1. Pd (space group R-3m), (0001) facet, 4.5 Å film: GGA-PBEsol surface energy 1.63 J/m² [expt.: Pd (fcc, Fm-3m): mean surface energy = 2.1 J/m²]